Computed values

rhombohedral Ca2CuO2I in R-3m, No. 166; M06; theoretical minimum direct band gap 4.409 eV